First-principles data

According to DFT (r2SCAN), Ti5Nb2Mo2 intermetallic (C2/m) has a C_abs/V of a small sphere in water (400–700 nm) of 12 μm²/μm³ and a C_abs/V of a small sphere in water (700–1350 nm) of 4.1 μm²/μm³. At the DFT (r2SCAN) level, BaZn(CN2)2 (Pbca) shows a single-crystal elastic constant C44 of 26.0 GPa, a single-crystal elastic constant C55 of 25.8 GPa and a single-crystal elastic constant C66 of 20.1 GPa. At the DFT (r2SCAN) level, Ba2Ir2ZnSn3 intermetallic (Cm) shows a spectral width of the hyperbolic regime of 0.00 eV and an absorptive part ε2 of the interband dielectric function averaged from 800 to 2500 nm of 32. According to DFT (r2SCAN), Na2C3O2 (C2/c) has a me* along b of 1.7 m_0, a me* along c of 2.5 m_0 and a me* (⊥ bc) of 9.2 m_0.